Calculated properties

ordered Hg0.5Zn0.5BeTe2 (I-4) by r2SCAN+rVV10 → net spin moment 0.0 μB/atom
CsRb2 (Fd-3m) by DFT (r2SCAN) → net spin moment 0.0 μB/atom
Pr8V4O15(AsO4)4Se (P1) by DFT (r2SCAN) (remark: 4f moments left out) → net spin moment 0.0 μB/atom
NdAsO3 (Pnma) by DFT (r2SCAN) (remark: 4f moments left out) → net spin moment 0.0 μB/atom
PbTiO4 (Cmm2) by r2SCAN+rVV10 → net spin moment 0.0 μB/atom
RbScF4 (Ima2) by DFT (r2SCAN) → net spin moment 0.0 μB/atom
HfWC (P3m1) by DFT (r2SCAN) → net spin moment 0.0 μB/atom
Y2Be2SiO7 (P21) by DFT (r2SCAN) → net spin moment 0.0 μB/atom
SrPtO3 (Pnma) by r2SCAN+rVV10 → net spin moment 0.0 μB/atom
HfZnSi (I4/mmm) by DFT (r2SCAN) → net spin moment 0.0 μB/atom
PbS4 (P41212) by r2SCAN+rVV10 → net spin moment 0.0 μB/atom
Sr2CuZn (P63/mmc) by r2SCAN+rVV10 → net spin moment 0.0 μB/atom